Calculated properties

According to r2SCAN meta-GGA, a neutral O vacancy (site 4 of 4) in Ag3MnP2O8 (P-1) (42-atom cell) has a M$_{tot}$ per cell of 12 μB and a maximum local spin moment of 3.564 μB.